First-principles data

compound; symmetry; system; functional; remark; result
CrMoPt2Ni12; Cmmm; +1.5% shear strain between [001] and [010]; r²SCAN; doubtful: the run may have ended in a false, metastable or unconverged electronic or spin state; "electronic density of states near the Fermi level (within about 0.4 eV) 1.271 states/eV per atom; electron spin polarization in an energy window around EF -21.12 %; maximum site-projected spin moment 2.706 Bohr magnetons"
Ta2NbMo3; I4/mmm; -; LDA (VWN); -; electronic density of states near the Fermi level (within about 0.4 eV) 0.756 states/eV per atom
Zr4TiRuN6; Amm2; -; r²SCAN; -; electronic density of states near the Fermi level (within about 0.4 eV) 0.380 states/eV per atom
Ti4CoS8; C2/m; -; HSE06; -; "electronic density of states near the Fermi level (within about 0.4 eV) 0.218 states/eV per atom; electron spin polarization in an energy window around EF -34.25 %; maximum site-projected spin moment 1.963 Bohr magnetons"